Simulation summary

[r2SCAN+rVV10] free-standing (112) slab of tetragonal (P42/nmc) HfO₂ with 8 cation layers, indexed on a 3.6 × 3.6 × 5.2 Å cell, at +1.5% biaxial strain, bare (remark: not checked against measurements; it may have no barrier to the lower form; only metastable): surface energy (mean of both faces, relative to the equally strained crystal) = 2.06 J/m^2, excess energy over the strain-free bulk monoclinic polymorph (P21/c) = 744.5 meV per cation, E_rel with respect to the lowest minimum located for this film = 102 meV per cation, size of the vacuum-level shift from one face to the other = 0.80 eV
[r2SCAN+rVV10] freestanding (010)-oriented monoclinic Hf₀.₅Zr₀.₅O₂ (P21/c) thin film with a thickness of 6 cation layers, Hf and Zr in alternate planes, with 1 × (O replaced by 2 F) on each face per 27 Å² cell (remark: not checked against measurements): surface energy (mean of both faces, relative to the crystal and free HF and H2O at 0 K) = 0.37 J/m^2, relative energy (references: monoclinic P21/c bulk, free HF and free H₂O, 0 K) = 102.6 meV per cation, E(products) − E(reactants) per O replaced by 2 F when the clean slab reacts with HF and liberates H₂O = -2.183 eV, size of the vacuum-level shift from one face to the other = 0.27 eV, ionization energy shift with respect to the bare film (referenced to the bulk band edge, average of both faces) = -0.02 eV
[one-shot HSE06 on r2SCAN+rVV10 orbitals and geometries] freestanding (001)-oriented monoclinic ZrO₂ (P21/c) thin film with a thickness of 6 cation layers, with 2 H2O taken up on each face per 27 Å² cell (remark: the same calculation in r2SCAN+rVV10 missed its lab check): surface energy (mean of both faces, relative to the crystal and free H2O at 0 K) = 0.03 J/m^2, adsorption energy per H₂O relative to the bare film (negative if favorable) = -1.214 eV